Crystal, System, Functional, Remark, Result
CO* → C* + O* on Cl-precovered Mo(110) (8.9 Cl atoms/nm²), 1.12 nm² cell, RPBE//rev-vdW-DF2, "not checked against measurements; the surface itself rearranges; the layer rearranges into a higher form than its reference, and a lower one may exist", reaction energy (each species adsorbed separately) -1.15 eV
dissociation of adsorbed cyclo[C(CH2CH3)(SiI2)CHCHCHCH] into adsorbed cyclo[C(CH2CH3)(SiI)CHCHCHCH] and adsorbed I on the Ni/Si-terminated NiSi(010) slab (axis convention b < a < c), -, rev-vdW-DF2, not checked against measurements, reaction energy (each species adsorbed separately) -0.28 eV
the reaction CHCN* → CH* + CN* on Al/Cu-terminated η2-CuAl(001) (axes b < c < a), -, rev-vdW-DF2, not checked against measurements, reaction energy (each species adsorbed separately) 0.65 eV
"hydroxylated m-HfO2(-111) (2.3 terminal OH, 2.3 bridging OH and 2.3 H2O nm⁻²)", "reaction O-H* + HfCl4 → O-HfCl3* + HCl (first ligand exchange), 1.31 nm² cell", r²SCAN+rVV10, not checked against measurements, "reaction energy (from the separated reactants to the separated products, at the best site found) -2.00 eV"
reaction Pt(CH3)(cod)* → Pt(cod)* + CH3* on Pt(111), "cod: 1,5-cyclooctadiene", r²SCAN+rVV10//rev-vdW-DF2, this method puts whole depositions too far uphill, reaction energy (each species adsorbed separately) -0.84 eV
"fluorinated α-Al2O3(0001), with 15.3 F per nm²", "ligand transfer F* + CH3COCl → Cl* + CH3COF, which hands Cl to a top Al atom (originally bonded to 3 O and 3 F), 1.37 nm² cell", ωB97M-V//r²SCAN+rVV10, not checked against measurements; a surface atom is also pulled from its site, "reaction energy (from the separated reactants to the adsorbed products, before desorption) 1.99 eV"
decomposition of chemisorbed or physisorbed CH4 to surface-bound CH3 and H on Al/Ru-terminated RuAl(110), -, optB88-vdW//rev-vdW-DF2, not checked against measurements, reaction energy (each species adsorbed separately) -0.04 eV
the reaction H2O* → OH* + H* on Rh(211) precovered with 5.6 Cl per nm², 1.07 nm² cell, rev-vdW-DF2, not checked against measurements, reaction energy (each species adsorbed separately) 0.45 eV
"Si0.5Ge0.5(100)-(2×1), with one Cl on each dimer atom", "etch step (*Ge)SiCl3 + *Ge-Cl → *Ge + *Ge + SiCl4(g) (SiCl4 leaving, with a neighbour's Cl; once the site has reacted with 2 Cl2), at the Si that starts bonded to Cl at 2.07, Cl at 2.07, Cl at 2.08, Cl at 2.68 and Ge at 2.55 Å, whose 2.55 Å bond breaks, 1.22 nm² cell", r²SCAN+rVV10, not checked against measurements; includes the strain of a crowded layer; may include the relief of strain in an etched pit; one random arrangement of the alloy, "reaction energy (to the adsorbed products, before desorption) -1.86 eV"
"Si3H8* ⟶ SiH3SiHSiH3* + H* on a 8.9 nm⁻² Cl-precovered, Si-terminated IrSi(011) surface (b < a < c)", 1.57 nm² cell, rev-vdW-DF2, "not checked against measurements; the layer rearranges into a higher form than its reference, and a lower one may exist", reaction energy (each species adsorbed separately) -0.85 eV
reaction Sc(Me-amd)2* → Sc(Me-amd)* + Me-amd* on Sc/Si-terminated ScSi(010) (axes c < a < b), "Me-amd: N,N'-dimethylacetamidinate", optB88-vdW//rev-vdW-DF2, this method puts whole depositions too far uphill, reaction energy (each species adsorbed separately) 1.29 eV
clean Ge(001)-(2×1) apart from the reaction site, "reaction F* + H* → HF(g) (recombinative desorption) at the two atoms of one dimer (Ge-F and Sn-H), 2.56 nm² cell", RPBE//r²SCAN+rVV10, not checked against measurements, "reaction energy (to the separated products) 0.66 eV; reaction energy (to the adsorbed products, before desorption) 0.67 eV; desorption energy of the gaseous product -0.01 eV"
the reaction C2H2* → 2 CH* on Al/Cu-terminated θ-CuAl2(101), -, RPBE//rev-vdW-DF2, not checked against measurements, reaction energy (each species adsorbed separately) 1.03 eV
H-covered (0001) surface of 4H-SiC, "reaction SiH2(g) + H* → SiH3* (insertion in a surface bond) at a surface Si atom, 0.98 nm² cell", rev-vdW-DF2//r²SCAN+rVV10, not checked against measurements; a structure isn't fully relaxed, "reaction energy (from the separated reactants to the product, at the best site found) -2.43 eV"
AlN (10-10) facet with one Al–NH2 bond per top Al and one N–H bond per top N, "reaction NH2* + H2O2 → OOH* + NH3 (surface group's replacement), 0.93 nm² cell", rev-vdW-DF2//r²SCAN+rVV10, not checked against measurements; other bonds change too, "reaction energy (from the separated reactants to the separated products) -0.78 eV; reaction energy (from the separated reactants to the adsorbed products, before desorption) -0.05 eV"
the reaction Ta((CH3)3CN)(HN(CH3)2)(N(CH3)2)2(NH)* → Ta((CH3)3CN)(N(CH3)2)2(NH)* + HN(CH3)2* on N-terminated ε-TaN(10-11), -, RPBE//rev-vdW-DF2, this method puts whole depositions too far uphill, reaction energy (each species adsorbed separately) -2.09 eV
InF3 surface with (01-12) orientation, "ligand transfer F* + SiCl4 → Cl* + SiFCl3, which hands Cl to a top In atom (originally bonded to 6 F; already with 2 Cl in place of as many F), 1.17 nm² cell", RPBE//r²SCAN+rVV10, not checked against measurements; a state may be metastable, "reaction energy (from the separated reactants to the separated products, in the surface's lowest form found) -0.20 eV"
reaction AlH(CH3)2* → Al(CH3)2* + H* on Al-terminated γ-TiAl(110) precovered with 17.5 Al per nm², 1.37 nm² cell, RPBE//rev-vdW-DF2, this method puts whole depositions too far uphill; an adsorbed state may be short-lived, reaction energy (each species adsorbed separately) 0.31 eV
"a-SiOC (9 at.% C, H-free, Si42C10O64 supercell)", "reaction Si-C + CH3OH → Si-OCH3 + H-C of one molecule with one Si-C bond, at one 1.93 Å bond picked as typical, with the attacked Si bonded to 2 O and 2 C, and the leaving C to 4 Si at angles of 109°, 113° and 117° to the bond", rev-vdW-DF2 on r²SCAN+rVV10 geometries, the same calculation in r2SCAN+rVV10 missed its lab check on reaction energies; the glass is a bond-switching model; other bonds change too, "reaction energy (from the free gas and the empty glass, negative if favourable) -0.16 eV"
adsorbate-free Ir(111), "reaction O2 → O* + O* (dissociative adsorption), 1.02 nm² cell", rev-vdW-DF2//r²SCAN+rVV10, not checked against measurements; its electronic state is in doubt, reaction energy (from the separated reactants to the product) -2.52 eV
amorphous MgSiO3, "reaction Si-O + HCl → Si-Cl + H-O of one molecule with one Si-O bond, at one 1.57 Å bond picked for a low transition state, with the attacked Si bonded to 4 O, and the leaving O to 1 Si and 1 Mg at an angle of 117° to the bond", rev-vdW-DF2 on r²SCAN+rVV10 geometries, the same calculation in r2SCAN+rVV10 missed its lab check on reaction energies; a learned potential made the glass; other bonds change too; the search is unsure in glasses with a metal; the molecule splits at another bond first; the attacked bond doesn't fully break, "reaction energy (from the free gas and the empty glass, negative if favourable) 1.22 eV"
amorphous SrTiO3, "reaction Sr-O + HF → Sr-F + H-O of one molecule with one Sr-O bond, at one 2.66 Å bond picked as typical, with the attacked Sr bonded to 6 O, and the leaving O to 1 Ti and 3 Sr at angles of 96°, 98° and 107° to the bond", r²SCAN on r²SCAN+rVV10 geometries, the same calculation in r2SCAN+rVV10 missed its lab check on reaction energies; a learned potential made the glass; other bonds change too; the search is unsure in glasses with a metal; the molecule falls apart with no barrier, "reaction energy (from the free gas and the empty glass, negative if favourable) -0.89 eV"
reaction Ti(N(CH3)2)2Cl2* → Ti(CH3NCH2)(N(CH3)2)Cl2* + H* on Si/Ti-terminated C54-TiSi2(131) (axes a < b < c), -, r²SCAN+rVV10//rev-vdW-DF2, this method puts whole depositions too far uphill, reaction energy (each species adsorbed separately) -0.05 eV
decomposition of chemisorbed or physisorbed HfH(NH2)F to surface-bound Hf(NH2)F and H on Hf/N-terminated HfN(100), -, optB88-vdW//rev-vdW-DF2, this method puts whole depositions too far uphill, reaction energy (each species adsorbed separately) 0.26 eV